First-principles data

Formula; Space group; Functional; Result
Ba2SrIr; Immm; r2SCAN+rVV10; "crystal density 5.09 g/cm³; energy relative to competing phases 30 meV per atom; energy of cohesion 3.67 eV atom⁻¹; total DOS at the Fermi energy 0.67 per eV per atom"
CdIn2GeN4; Pmn2_1, #31; r²SCAN; "crystal density 6.81 g/cm³; energy relative to competing phases -3 meV per atom; energy of cohesion 3.70 eV atom⁻¹"